{"formula": "TiO₂", "case": "(001)-oriented slab, around 14 angstroms thick, outermost oxygen swapped out for sulfur", "xc": "DFT-LDA", "ionisation energy [eV]": 7.3}
{"formula": "GeTiO₃", "case": "Bi-on-Ge substitution in a sheet, 1 in every 6 substituted", "xc": "DFT-LDA", "remark": "doubtful", "ionisation energy [eV]": 3.4}
{"formula": "CsCl-type CsBr", "sg": "Pm-3m", "case": "(110) surface, 9.0 Å film", "xc": "DFT (PBE)", "ionisation energy [eV]": 5.2, "lab value": "CsBr (Pm-3m): ionisation energy = 7.29 eV (photoelectric threshold)"}
{"formula": "Sn₃SSe₅", "sg": "#8", "case": "atomically thin sheet, layer count 2", "xc": "PBE+D3(BJ)", "remark": "doubtful", "ionisation energy [eV]": 5.9}
{"formula": "SnS", "sg": "#62", "case": "(0 1 0) face, 6.0 Å thick", "xc": "PBE0@PBE", "ionisation energy [eV]": 5.6, "lab value": "SnS (Pnma): ionisation energy = 4.71 eV (single crystal, 300 K, XPS)"}
{"formula": "wurtzite GaAs", "case": "(112̄0) face, 8.0 Å thick", "xc": "HSE06 hybrid DFT", "ionisation energy [eV]": 5.6, "lab value": "GaAs (F-43m): ionisation energy = 5.56 eV"}
{"formula": "Sr₂OS", "sg": "#166", "case": "(112̄0) face, 7.9 Å thick", "xc": "DFT (PBEsol)", "ionisation energy [eV]": 4.2}
{"formula": "rock-salt SrSe", "sg": "#225", "case": "(1 1 0) face, 6.6 Å thick", "xc": "HSE06@PBE", "ionisation energy [eV]": 4.4}
{"formula": "MgO", "case": "(0 0 1) face, 8.5 Å thick", "xc": "PW91", "ionisation energy [eV]": 5.3, "lab value": "MgO (Fm-3m): ionisation energy = 6.7 eV (MIES)"}
{"formula": "HfGeO₄", "sg": "#65", "case": "(1 0 0) face, 9.8 Å thick", "xc": "HSE06@PBE", "ionisation energy [eV]": 9.0}
{"formula": "Hf₂N₂O", "sg": "#15", "case": "(0 0 1) face, 4.8 Å thick", "xc": "PBE0@PBE", "ionisation energy [eV]": 3.7}
{"formula": "Ge2Sc2Se5", "sg": "P-3m1", "case": "sheet, 2 layers", "xc": "HSE06 hybrid DFT", "ionisation energy [eV]": 6.0}
{"formula": "In₂Ga₂Se₃Te", "sg": "#6", "case": "atomically thin sheet, layer count 2", "xc": "PBE+D3(BJ)", "remark": "doubtful", "ionisation energy [eV]": 5.2}
{"formula": "Ge₅Sn", "sg": "#156", "case": "(112̄0) face, 4.1 Å slab, dangling bonds saturated with H", "xc": "DFT (PBEsol)", "ionisation energy [eV]": 4.9}
{"formula": "Bi₂SSeTe", "sg": "#160", "case": "atomically thin sheet, 1-layer-thick film", "xc": "DFT-LDA", "remark": "doubtful", "ionisation energy [eV]": 5.6}
{"formula": "Al₄PAs₂Sb", "sg": "#160", "case": "(112̄0) face, 10.2 Å thick", "xc": "AM05", "ionisation energy [eV]": 4.8}